Calculated properties

According to transition-state theory on HSE06-D3(BJ)//r2SCAN+rVV10, the reaction GaCl3(g) + H* → GaCl2* + HCl(g) (exchange with a surface group; the two bonds swap partners) at a surface Ge atom next to Si on Si(001)-(2×1):H (2.36 nm² cell) (remark: not checked against measurements) has a log10 of the rate constant of crossing the barrier in s⁻¹ (from the adsorbed state, 800 °C) of 8.3 and a log10 of the rate constant of crossing the barrier in s⁻¹ (from the adsorbed state, 1000 °C) of 9.0.
At the transition-state theory on ωB97M-V//r2SCAN+rVV10 with a CCSD(T) cluster correction level, the reaction O-BCl2* + H2O → O-BCl(OH)* + HCl (co-reactant's ligand exchange; following O-H* + BCl3 → O-BCl2* + HCl; the grafted B is bonded to one O of the surface) on α-cristobalite SiO2(101) with 4.9 single silanols per nm² (1.63 nm² cell) (remark: r2SCAN+rVV10 missed its lab check on barriers) shows a log10 of the rate constant of crossing the barrier in s⁻¹ (from the adsorbed state, 300 °C) of 7.7 and a log10 of the rate constant of crossing the barrier in s⁻¹ (from the adsorbed state, 400 °C) of 8.4.
According to transition-state theory on r2SCAN+rVV10, the etch step (*Si)Ge(OH)3 + HF(g) + H2O(g) → *SiH + GeF(OH)3(g) + H2O(g) (HF breaking the last Ge-Si back bond, with H2O as the proton's relay) on Si(111) terminated with one H per outermost Si atom (1.15 nm² cell) (remark: this method missed its lab check on barriers) has a log10 of the rate constant of crossing the barrier in s⁻¹ (from the adsorbed state, 25 °C) of -24.5, a log10 of the rate constant of crossing the barrier in s⁻¹ (from the adsorbed state, 250 °C) of -9.0 and a log10 of the rate constant of crossing the barrier in s⁻¹ (from the adsorbed state, 600 °C) of -0.8.